Au1 In1 Te2 (space group I-42d, No. 122) by rev-vdW-DF2 => enthalpy of formation -0.22 eV per atom
Hf2CN4 (space group P-3m1) by r2SCAN meta-GGA => reciprocal of the direction-averaged inverse hole effective mass 1.383 m0